DFT results

Task: estimate the HSE result for an O vacancy defect in ordered Hf$_{0.875}$Ti$_{0.125}$O$_{2}$ (P1) (site 1a: 0.36 0.12 0.3) (remark: further charges may be stable).
Answer: transition level above valence band (+2/+1) 3.61 eV, transition level below conduction band (+2/+1) 1.13 eV, transition level above valence band (+1/0) 3.72 eV and transition level below conduction band (+1/0) 1.03 eV

Q: What does r²SCAN with HSE06 band edges give for O vacancy in SrGa2Ge2O8 (P21/c) (site 4e at 0.02 0.08 0.31) (remark: further charges may be stable)?
A: The transition level above valence band (+2/0) is 2.31 eV and the transition level below conduction band (+2/0) is 2.84 eV.

Q: What does HSE give for H in an interstitial position in Mg3 P2 (Ia$\bar{3}$)?
A: The transition level above valence band (+1/-1) is 1.44 eV and the transition level below conduction band (+1/-1) is 0.80 eV.

Task: estimate the r²SCAN with HSE06 band edges result for H in an interstitial position in tetragonal scheelite BiVO$_{4}$.
Answer: transition level above valence band (+1/0) 2.43 eV and transition level below conduction band (+1/0) 0.86 eV

Task: estimate the r²SCAN+rVV10 with HSE06 band edges result for F at the Te position in Al2 Se2 Te1 (I4$_{1}$md).
Answer: transition level above valence band (+1/0) 1.54 eV, transition level below conduction band (+1/0) 1.74 eV, transition level above valence band (0/-1) 1.94 eV, transition level below conduction band (0/-1) 1.35 eV, transition level above valence band (-1/-3) 2.87 eV and transition level below conduction band (-1/-3) 0.41 eV

Task: estimate the r²SCAN+rVV10 with HSE06 band edges result for Li on Zn's site in wurtzite ZnTe (P63mc).
Answer: transition level above valence band (0/-1) 0.09 eV and transition level below conduction band (0/-1) 2.26 eV
Measurements on ZnTe (F-43m) find a defect level above the valence band of 60.5 meV (for Li, acceptor).

Task: estimate the HSE result for Nb at the C position in 4H-SiC (site 2a: 0 0 0.19).
Answer: transition level above valence band (+2/+1) 1.44 eV, transition level below conduction band (+2/+1) 1.70 eV, transition level above valence band (+1/0) 2.41 eV, transition level below conduction band (+1/0) 0.73 eV, transition level above valence band (0/-1) 2.62 eV and transition level below conduction band (0/-1) 0.53 eV

Q: What does HSE give for N at the P position in Ca3 P14 Si8 (P2$_{1}$/c) (on the 4e position, fractional coordinates 0.42, 0.68, 0.72)?
A: The transition level above valence band (0/-2) is 1.50 eV and the transition level below conduction band (0/-2) is 0.03 eV.